Computed values

Crystal	Symmetry	Functional	Result
Ag2Au3	C2/m	r2SCAN meta-GGA	ε″ (interband, 0.5 eV) 49; ε″ (interband, 0.75 eV) 28; ε″ (interband, 1 eV) 11; ε″ (interband, 1.25 eV) 5.0; ε″ (interband, 1.5 eV) 2.8; ε″ (interband, 2 eV) 1.3
HfZrRh6	P4/mmm	r2SCAN meta-GGA	ε″ (interband, 3 eV) 21; ε″ (interband, 5 eV) 11
LaAgAu2	Pmmn	r2SCAN meta-GGA	ε″ (interband, 0.5 eV) 60; ε″ (interband, 0.75 eV) 39; ε″ (interband, 1 eV) 29; ε″ (interband, 1.25 eV) 23; ε″ (interband, 1.5 eV) 21; ε″ (interband, 2 eV) 16
Ni2ZnIn	Fm-3m	r2SCAN meta-GGA	ε″ (interband, 3 eV) 7.0; ε″ (interband, 5 eV) 7.0
PdInGa3	P21/m	r2SCAN meta-GGA	ε″ (interband, 3 eV) 12; ε″ (interband, 5 eV) 5.1
TiTaZn	Cmme	r2SCAN meta-GGA	ε″ (interband, 0.5 eV) 92; ε″ (interband, 0.75 eV) 56; ε″ (interband, 1 eV) 48; ε″ (interband, 1.25 eV) 30; ε″ (interband, 1.5 eV) 21; ε″ (interband, 2 eV) 18
ZrCo3B2	P6/mmm	r2SCAN meta-GGA	ε″ (interband, 0.5 eV) 59; ε″ (interband, 0.75 eV) 39; ε″ (interband, 1 eV) 31; ε″ (interband, 1.25 eV) 27; ε″ (interband, 1.5 eV) 27; ε″ (interband, 2 eV) 22
Nb12PdIn3	Pmmm	r2SCAN meta-GGA	ε″ (interband, 3 eV) 18; ε″ (interband, 5 eV) 9.6
Y3Sb2As	I4/mmm	r2SCAN+rVV10	ε″ (interband, 3 eV) 11; ε″ (interband, 5 eV) 11
CaNi4As3	P4/mmm	r2SCAN meta-GGA	ε″ (interband, 0.5 eV) 43; ε″ (interband, 0.75 eV) 32; ε″ (interband, 1 eV) 24; ε″ (interband, 1.25 eV) 18; ε″ (interband, 1.5 eV) 19; ε″ (interband, 2 eV) 12
Sr2PtAu3Zn4	P-4m2	r2SCAN meta-GGA	ε″ (interband, 0.5 eV) 87; ε″ (interband, 0.75 eV) 50; ε″ (interband, 1 eV) 34; ε″ (interband, 1.25 eV) 25; ε″ (interband, 1.5 eV) 19; ε″ (interband, 2 eV) 14
Fe6CoRu	R-3m	r2SCAN meta-GGA	ε″ (interband, 0.5 eV) 99; ε″ (interband, 0.75 eV) 71; ε″ (interband, 1 eV) 58; ε″ (interband, 1.25 eV) 45; ε″ (interband, 1.5 eV) 34; ε″ (interband, 2 eV) 23